Calculated properties

When gaseous ZrCl3(OEt) (name: trichloro(ethoxo)zirconium) is calculated with ωB97M-V//ωB97X-D3(BJ), the contribution of zirconium 4d atomic orbitals to the molecular orbital holding the excess electron in the relaxed anion is 69 %, the contribution of zirconium 5s atomic orbitals to the molecular orbital holding the excess electron in the relaxed anion is 14 %, the contribution of chlorine 3p atomic orbitals to the molecular orbital holding the excess electron in the relaxed anion is 9 %, the excess-electron MO fraction outside the free atoms' occupied AO shells (optimized anion) is 6 % and the r.m.s. radius of the attached electron's orbital in the geometry-optimised anion is 1.7 Å.
When the silylation channel of the gas-phase Ga(CH₃)₃ + SiH₄ reaction leading to Ga(SiH₃)(CH₃)₂ + CH₄ is calculated with CCSD(T)//ωB97X-D3(BJ) (remark: not checked against measurements; its basis overbinds saddles with such heavy atoms, so the barrier is probably too low), the activation enthalpy at 298 K relative to the separated reactants on the singlet surface is 144.8 kJ/mol.
We ran transition-state theory on ωB97M-V//r2SCAN+rVV10 on the reaction Ru(tmm)(CO)3 → Ru(tmm)(CO)2* + CO (Ru(tmm)(CO)3 = tricarbonyl(trimethylenemethane)ruthenium) at a full inhibitor layer of trichloro(propyl)silane (bound by Si(nPr)Cl3 + H* → SiC3H7Cl2* + HCl; 2.6 per nm²), less one molecule per cell, on amorphous Si₃N₄ surface with 4.3 NH₂ nm⁻² and 4.3 NH nm⁻² (at a gas pressure of 10 Pa, in a 1.16 nm² simulation cell) (remark: not checked against measurements; an unconfirmed saddle; its edge-sharing tetrahedra may be unusually reactive; one patch of a glass that a learned potential made; the slab has a lower form; with estimated vibrations) and found that its Arrhenius E_a of the reaction from the adsorbed state at 250 °C is 1.81 eV, its log10 k_fwd (k_fwd in s⁻¹, adsorbed reactant) at 250 °C is -4.0, its log10(k_−1/s⁻¹) for the reverse step at 250 °C is 10.2 and its log10 of the probability of reaction per gas-surface collision at 250 °C is -17.2.
We ran LAK on r2SCAN geometries on a Ga atom (neighbours O at 1.83, 1.88, 2.03 and 2.14 Å; nearest metal In at 3.02 Å; 1.83 Å from the defect) at an O vacancy (charge +1; the missing O was bonded to 2 In and 1 Ga; nearest metals Ga at 1.8 Å, In at 2.0 Å, In at 2.9 Å, In at 3.3 Å and Zn at 3.3 Å) in a-InGaZnO (In:Ga:Zn = 3:1:1) (remark: a learned potential made the glass; this form is never the stable one in HSE06) and found that its spin-up minus spin-down s-electron count in the atomic PAW sphere is 0.053 electrons, its l = 1 projected spin population in the atom's PAW augmentation sphere is 0.052 electrons and its d spin density integrated over the atom's PAW sphere is 0.006 electrons.
We ran r2SCAN+rVV10 on the etch step (*O)2SiF2 + CF2(g) → (*O)SiF2-CF2-*O (CF2 inserting into the Si-O back bond) on amorphous SiO₂ surface with 4.1 fluorine atoms per square nanometer (Si–F = 1.56/1.58 Å and Si–O = 1.60/1.61 Å for one Si of the site before scission of its 1.61 Å bond, 1.45 nm² supercell) (remark: one patch of a glass that a learned potential made; one site of one small amorphous model; the surface is metastable, as it has a lower form; charges from the smooth valence density) and found that its Bader charge on the reacting O in the TS is -1.39 e, its Bader charge on the reacting Si in the TS is 3.24 e and its Bader charge on the reacting C in the TS is 1.15 e.
When titanium monoboride in Pnma is calculated with PBEsol + Boltzmann transport (remark: the same calculation in r2SCAN missed its lab check), the electron-phonon resistivity at 673 K along [100] is 65.6 μΩ cm, the ρ_ph along the b axis at 673 K is 25.4 μΩ cm, the c-axis phonon-limited resistivity at 673 K is 57.8 μΩ cm and the direction-averaged phonon-limited resistivity at 673 K is 41.7 μΩ cm.
When Sc_Al–Sc_Al pair at the 180° (101̄0) domain wall in wurtzite AlN (IDB* (zigzag) domain wall, defect charge 0, positions (0.333, 0.667, 0) and (0.333, -0.333, 0) in units of the non-polar parent lattice vectors, 93 Å² of wall per defect) is calculated with r2SCAN+rVV10, the shortest bond distance around Sc at the energetically preferred domain-wall site is 2.00 Å, the q_Bader(Sc) at the most stable domain-wall site is 1.87 e, the minimum Sc bond length in the lower-energy domain is 2.01 Å and the Bader charge on Sc in the energetically favored domain is 1.87 e.
We ran DFT (r2SCAN) on an O atom (bonded to 1 In, 1 Ga and 1 Zn; to 2 In, 1 Ga and 1 Zn without the defect; 2.82 Å from the defect) at an O vacancy holding two H (charge 0; as two H on metals; the missing O was bonded to 2 In and 1 Ga; nearest metals Ga at 1.8 Å, In at 2.3 Å, In at 2.4 Å, Ga at 3.2 Å and Ga at 3.4 Å) in low-density amorphous InGaZnO₄ (5.24 g/cm³) (remark: such values missed their lab check; a learned potential made the glass) and found that its ¹⁷O C_Q is -3.05 MHz and its asymmetry η_Q of the quadrupole coupling tensor is 0.54.